harmonic transition-state theory on r2SCAN+rVV10//rev-vdW-DF2 predicts that the surface reaction CH3N(CH2)CH3_ads → CH3N(CH)CH3_ads + H_ads on single-crystal Ru(0001) (remark: the same calculation in rev-vdW-DF2 missed its lab check on barriers) has a log10 kf(200 °C) in s⁻¹ of 10.2, a log10 kf(300 °C) in s⁻¹ of 10.7, a log10 kf(400 °C) in s⁻¹ of 11.1 and a common logarithm of the rate constant of the back reaction in s⁻¹ per site, at 300 °C and unit coverages of 7.5.

harmonic transition-state theory on RPBE//rev-vdW-DF2 gives MoO(OH)Cl2(ads) → MoOCl2(ads) + OH(ads) on Mo(111) a log10 kf(200 °C) in s⁻¹ of 10.3, a log10 kf(300 °C) in s⁻¹ of 10.8, a log10 kf(400 °C) in s⁻¹ of 11.3 and a common logarithm of the rate constant of the back reaction in s⁻¹ per site, at 300 °C and unit coverages of 7.0.